1. NiTaV$_{4}$ (Cmmm): r2SCAN (remark: doubtful: the cell and its end members may not have kept one structure) excess enthalpy over a mechanical mixture of Cmmm V$_{5}$Ni and Cmmm Ta$_{5}$Ni 15.24 meV atom⁻¹